* Si(100)-(2×1), with one H on each dimer atom, band of the bend of CH bonded to two C and Ru (the 5th highest in wavenumber of 6 such; 2 modes per cell) at the reacting site after the step Si-H* + RuCp2 → Si-Ru(C5H5)* + CpH, 1.2 nm² cell: r2SCAN+rVV10 (remark: not checked against measurements; this method's intensities are noisy on Si and Ge, and weak ones by twofold or more; the product may have lower forms) infrared intensity (per cell, field normal to the surface) 0.3 km/mol
* amorphous SiO2 with a surface OH density of 4.1 nm⁻², band of the Si-O stretch of OH bonded to Si (mixed with the motion of the slab's own bonds; one mode per cell) at the reacting site before the step O-H* + SiMe3(OEt) → O-SiMe3* + EtOH, 1.5 nm² per periodic cell: r2SCAN+rVV10 (remark: not checked against measurements; one small patch, and a learned potential made the glass; less sure, as it couples to atoms that were held) infrared intensity (per cell, field normal to the surface) 9.3 km/mol
* β-phase Si3N4 (0001) surface with areal densities of 6.0 NH2/nm² and 6.0 NH/nm², band of the scissor of NH2 bonded to Si (3 modes per cell) at the reacting site before the step N-H* + Si(nPr)Cl3 → N-Si(nPr)Cl2* + HCl, 1.5 nm² per periodic cell: DFT (PBEsol) (remark: not checked against measurements) infrared intensity (per cell, field normal to the surface) 84 km/mol